Computed values

r2SCAN gives a neutral Ni vacancy (V_Ni) in breithauptite (NiSb) (48-atom cell) an electronic density of states near the Fermi level (within about 0.4 eV) of 0.506 states/eV per atom.
rSCAN gives HfVO4 [I-4m2] (remark: doubtful) an electronic density of states near the Fermi level (within about 0.4 eV) of 0.429 states/eV per atom and a degree of spin polarisation around E_F of 99.71 %.
PBEsol predicts that Mn substituting for Mg (4-fold site) in Mg2AuZnSn2 [R3m] (1 in 8) has an electronic density of states near the Fermi level (within about 0.4 eV) of 0.290 states/eV per atom, a degree of spin polarisation around E_F of 10.18 %, a total magnetic moment per cell of 3.76 μ_B and a highest spin moment of any atom of 3.840 μ_B.
rev-vdW-DF2 predicts that a neutral C vacancy (V_C) in TiHfCN [R3m, rhombohedral] (28-atom cell) has an electronic density of states near the Fermi level (within about 0.4 eV) of 0.315 states/eV per atom.
r2SCAN predicts that N substituting for O in AgVOSe [Pmm2] (25% N) has an electronic density of states near the Fermi level (within about 0.4 eV) of 0.331 states/eV per atom, a degree of spin polarisation around E_F of 93.52 %, a total magnetic moment per cell of 6.997 μ_B and a highest spin moment of any atom of 1.928 μ_B.
PBE predicts that palladium cobalt silicide (PdCo₃Si₈) [Cmmm, orthorhombic] has an electronic density of states near the Fermi level (within about 0.4 eV) of 0.264 states/eV per atom.
PBE predicts that Ru incorporated on the Ti sublattice (Ru_Ti) in beta-TiCl₃ [P6₃/mcm, hexagonal] (1 in 6) (remark: doubtful) has an electronic density of states near the Fermi level (within about 0.4 eV) of 0.494 states/eV per atom.
r2SCAN+D3(BJ) predicts that Sb substituting for Te in NbWSe2Te2 [P-6m2] (12.5% Sb) has an electronic density of states near the Fermi level (within about 0.4 eV) of 0.379 states/eV per atom.